DFT results

formula & method & remark & result \\
\hline
gas-phase reaction Mo(NMe2)4 → MoH(NMe2)3 + MeN=CH2 & r²SCAN-D4//PBE0-D3(BJ) & not checked against measurements; a ground state's spin is unsure & reaction enthalpy at 298 K 171.0 kJ/mol \\
gas-phase ligand exchange Ru(C2H5)Cp(CO)2 + SiH2Cl2 → RuCpCl(CO)2 + SiH2ClCH2CH3 & PBE0-D3(BJ)//ωB97X-D3(BJ) & not checked against measurements & reaction enthalpy at 298 K -5.0 kJ/mol \\
the gas-phase ligand exchange MoF6 + AlH3 → MoHF5 + AlH2F & r²SCAN-D4//ωB97X-D3(BJ) & not checked against measurements & reaction enthalpy at 298 K -49.3 kJ/mol \\
gas-phase reaction TaI5 + H2O → TaI4(OH) + HI & r²SCAN-D4//PBE0-D3(BJ) & not checked against measurements & reaction enthalpy at 298 K -17.0 kJ/mol \\
gas-phase oxidative-addition pathway from Ru(CO)$_3$ + CH$_3$CH$_2$I to Ru(C$_2$H$_5$)I(CO)$_3$ & ωB97M-V//ωB97X-D3(BJ) & this method missed its lab check on transition metals' reaction enthalpies & reaction enthalpy at 298 K -220.7 kJ/mol; Gibbs energy of reaction at 100 °C and 1 bar -152.2 kJ/mol; Gibbs energy of reaction at 200 °C and 1 bar -132.8 kJ/mol; Gibbs energy of reaction at 300 °C and 1 bar -113.5 kJ/mol; Gibbs energy of reaction at 400 °C and 1 bar -94.1 kJ/mol \\
the gas-phase addition MoO2F2 + CH3OH → Mo(OHCH2O)(OH)F2 & ωB97M-V//ωB97X-D3(BJ) & not checked against measurements & reaction enthalpy at 298 K 25.5 kJ/mol; Gibbs energy of reaction at 100 °C and 1 bar 80.7 kJ/mol; Gibbs energy of reaction at 200 °C and 1 bar 95.6 kJ/mol; Gibbs energy of reaction at 300 °C and 1 bar 110.2 kJ/mol; Gibbs energy of reaction at 400 °C and 1 bar 124.6 kJ/mol \\
gas-phase reaction LiCp + H2O → Li(OH) + CpH & PBE0-D3(BJ) & not checked against measurements & reaction enthalpy at 298 K 93.1 kJ/mol; reaction entropy at 298 K and 1 bar 23 J/(mol K) \\
gas-phase protolysis Mo(CH2CHCH2)Cp(CO)2 + HCl → Mo(CH2CHCH2)Cl(CO)2 + CpH & r²SCAN-D4//ωB97X-D3(BJ) & the same calculation in ωB97M-V missed its lab check on transition metals' reaction enthalpies & reaction enthalpy at 298 K 101.2 kJ/mol \\
gas-phase reaction W(NEtMe)5 → WH(NEtMe)4 + MeN=CHMe & PBE0-D3(BJ) & not checked against measurements & reaction enthalpy at 298 K 110.9 kJ/mol; reaction entropy at 298 K and 1 bar 204 J/(mol K) \\
gas-phase reaction InH2(vinyl) → InH + C2H4 & CCSD(T)//PBE0-D3(BJ) & not checked against measurements & reaction enthalpy at 298 K -22.8 kJ/mol \\
the gas-phase reaction cyclo[C(C(CH2)(CH3))CHCHC(CH3)CHCH] → cyclo[C(C(CH2)2)CHCHC(CH3)CHCH] + H & ωB97M(2)//PBE0-D3(BJ) & - & reaction enthalpy at 298 K 371.3 kJ/mol \\
gas-phase reaction CH2CNH → CH2CN + H & rev-vdW-DF2//PBE0-D3(BJ) & - & reaction enthalpy at 298 K 308.2 kJ/mol \\